DFT results

## C-type O<sub>3</sub>Y<sub>2</sub>, Fe-for-Y substitution (Fe<sub>Y</sub>), charge +1, spin 2, on the Y site with 6 O at a mean 2.28 Å, about Ci symmetry, nucleus: Y with 6 O at 2.25 to 2.43 Å, 3.48 Å from the atom with the most spin, mean of 2 alike
PBEsol on HSE06 geometries results
remark: hardly checked against measurements for such a metal; the isotropic part lacks core polarization
isotropic part of the ⁸⁹Y hyperfine tensor: -1.40 MHz
axial component b of the ⁸⁹Y hyperfine tensor (where A∥ = a + 2b): -0.25 MHz